Computed values

PtPd2SeS5, nanosheet / DFT-r2SCAN (remark: doubtful: it includes the strain energy of another functional's geometry) / mixing enthalpy ΔH_mix with respect to Pt3SeS5 and Pd3SeS5 in the same 2D structure -0.051 meV atom⁻¹